Calculated properties

crystal, case, theory, remark, result
amorphous Al2O3 with 7.2 OH per nm², "N,N-dimethylaniline adsorbed, 1.11 nm² cell", transition-state theory on HSE06-D3(BJ)//r2SCAN+rVV10, not checked against measurements; one patch of a glass that a learned potential made; the slab has a lower form, molecular desorption activation energy from the local Arrhenius slope at 250 °C 1.29 eV; log10 of the molecular desorption rate constant in s⁻¹ at 150 °C 4.0; log10 of the molecular desorption rate constant in s⁻¹ at 250 °C 6.9; log10 of the molecular desorption rate constant in s⁻¹ at 350 °C 8.9; log10 of the molecular desorption rate constant in s⁻¹ at 450 °C 10.3
"β-Si3N4(0001) surface with OH and NH densities of 6.0 and 6.0 nm⁻², respectively", "(2,4-dimethylpentadienyl)(ethylcyclopentadienyl)ruthenium adsorbed, surface cell area 1.50 nm²", transition-state theory on rev-vdW-DF2//r2SCAN+rVV10, not checked against measurements; the slab has a lower form, molecular desorption activation energy from the local Arrhenius slope at 250 °C 0.75 eV; log10 of the molecular desorption rate constant in s⁻¹ at 150 °C 9.1; log10 of the molecular desorption rate constant in s⁻¹ at 250 °C 10.8; log10 of the molecular desorption rate constant in s⁻¹ at 350 °C 11.9; log10 of the molecular desorption rate constant in s⁻¹ at 450 °C 12.7
bare W(110) surface, "tetrakis(dimethylamido)hafnium adsorbed on a full inhibitor layer of methanethiol (bound by MeSH → CH3S* + ½ H2; 8.1 per nm²), less one molecule per cell,, surface cell area 1.48 nm²", transition-state theory on optB88-vdW//r2SCAN+rVV10, not checked against measurements; the reference layer relaxed to a lower form; with estimated vibrations, molecular desorption activation energy from the local Arrhenius slope at 250 °C 0.86 eV; log10 of the molecular desorption rate constant in s⁻¹ at 150 °C 8.8; log10 of the molecular desorption rate constant in s⁻¹ at 250 °C 10.8; log10 of the molecular desorption rate constant in s⁻¹ at 350 °C 12.1
non-crystalline SiO2 with 4.1 surface OH groups per square nanometer, "(1,3-cyclohexadiene)(p-cymene)ruthenium adsorbed on a full inhibitor layer of bis(dimethylamino)dimethylsilane (bound by SiMe2(NMe2)2 + H* → SiC4H12N* + C2H7N; 2.1 per nm²), less one molecule per cell,, surface cell area 1.45 nm²", transition-state theory on r2SCAN+rVV10, not checked against measurements; one patch of a glass that a learned potential made; the reference layer relaxed to a lower form; the slab has a lower form; with estimated vibrations, "molecular desorption activation energy from the local Arrhenius slope at 250 °C 0.84 eV; log10 A (s⁻¹), molecular desorption, 250 °C 18.9; log10 of the molecular desorption rate constant in s⁻¹ at 150 °C 8.9; log10 of the molecular desorption rate constant in s⁻¹ at 250 °C 10.9; log10 of the molecular desorption rate constant in s⁻¹ at 350 °C 12.2"
hydroxylated monoclinic HfO2(-111) surface with 2.3 terminal and 2.3 bridging OH groups per nm², "HfCl4 adsorbed, surface cell area 1.31 nm²", transition-state theory on HSE06-D3(BJ)//r2SCAN+rVV10, not checked against measurements, molecular desorption activation energy from the local Arrhenius slope at 250 °C 3.13 eV; log10 of the molecular desorption rate constant in s⁻¹ at 150 °C -19.6; log10 of the molecular desorption rate constant in s⁻¹ at 250 °C -12.4; log10 of the molecular desorption rate constant in s⁻¹ at 350 °C -7.6; log10 of the molecular desorption rate constant in s⁻¹ at 450 °C -4.1
bare Cu(111) surface, "pyridine adsorbed, surface cell area 0.88 nm²", transition-state theory on rev-vdW-DF2//r2SCAN+rVV10, this method missed its lab check on desorption, molecular desorption activation energy from the local Arrhenius slope at 250 °C 0.67 eV; log10 of the molecular desorption rate constant in s⁻¹ at 150 °C 8.5; log10 of the molecular desorption rate constant in s⁻¹ at 250 °C 10.0; log10 of the molecular desorption rate constant in s⁻¹ at 350 °C 11.0; log10 of the molecular desorption rate constant in s⁻¹ at 450 °C 11.7
bare Mo(110) surface, "MoCl5 adsorbed on a full inhibitor layer of acetone (bound by acetone → C3H5O* + ½ H2; 4.6 per nm²), less one molecule per cell,, surface cell area 1.54 nm²", transition-state theory on r2SCAN+rVV10, "not checked against measurements; the inhibitors move aside, over an unknown barrier; with estimated vibrations", "molecular desorption activation energy from the local Arrhenius slope at 400 °C 4.60 eV; log10 A (s⁻¹), molecular desorption, 400 °C 18.1; log10 of the molecular desorption rate constant in s⁻¹ at 250 °C -26.3; log10 of the molecular desorption rate constant in s⁻¹ at 400 °C -16.4; log10 of the molecular desorption rate constant in s⁻¹ at 550 °C -10.1"
clean (100) surface of TiN, "bis(tert-butylimido)bis(dimethylamido)molybdenum adsorbed on a full inhibitor layer of butanal (bound by butanal → C4H7O* + ½ H2; 5.6 per nm²), less one molecule per cell,, surface cell area 1.78 nm²", transition-state theory on r2SCAN+rVV10, not checked against measurements; with estimated vibrations, "molecular desorption activation energy from the local Arrhenius slope at 250 °C 0.72 eV; log10 A (s⁻¹), molecular desorption, 250 °C 19.7; log10 of the molecular desorption rate constant in s⁻¹ at 150 °C 11.1; log10 of the molecular desorption rate constant in s⁻¹ at 250 °C 12.8"
"native oxide of Co metal (wurtzite CoO(0001) model, 5.7 bridging OH groups per nm²)", "tetrakis(ethylmethylamido)hafnium adsorbed, surface cell area 1.40 nm²", transition-state theory on rev-vdW-DF2//r2SCAN+rVV10, not checked against measurements; includes a rearrangement of the surface; this method nearly closes the oxide's gap, molecular desorption activation energy from the local Arrhenius slope at 250 °C 1.72 eV; log10 of the molecular desorption rate constant in s⁻¹ at 150 °C 3.4; log10 of the molecular desorption rate constant in s⁻¹ at 250 °C 7.3; log10 of the molecular desorption rate constant in s⁻¹ at 350 °C 10.0; log10 of the molecular desorption rate constant in s⁻¹ at 450 °C 11.9
(2×2)-O/Ru(0001) with 1/4 ML of O at hcp sites, "(dimethylamino)trimethylsilane adsorbed, surface cell area 1.01 nm²", transition-state theory on rev-vdW-DF2//r2SCAN+rVV10, not checked against measurements, molecular desorption activation energy from the local Arrhenius slope at 250 °C 0.83 eV; log10 of the molecular desorption rate constant in s⁻¹ at 150 °C 8.6; log10 of the molecular desorption rate constant in s⁻¹ at 250 °C 10.6; log10 of the molecular desorption rate constant in s⁻¹ at 350 °C 11.8; log10 of the molecular desorption rate constant in s⁻¹ at 450 °C 12.7
bare C54-TiSi2(001), "MoCl5 adsorbed on a full inhibitor layer of butanethiol (bound by BuSH → C4H9S* + H*; 5.1 per nm²), 1.57 nm² cell", transition-state theory on r2SCAN+rVV10, "not checked against measurements; each molecule is taken to wait as the bound ion; the adsorbed precursor is ionized, so this holds only at about one per cell; the slab has a lower form; with estimated vibrations", "molecular desorption activation energy from the local Arrhenius slope at 400 °C 1.48 eV; log10 A (s⁻¹), molecular desorption, 400 °C 16.8; log10 of the molecular desorption rate constant in s⁻¹ at 250 °C 2.6; log10 of the molecular desorption rate constant in s⁻¹ at 400 °C 5.8; log10 of the molecular desorption rate constant in s⁻¹ at 550 °C 7.8"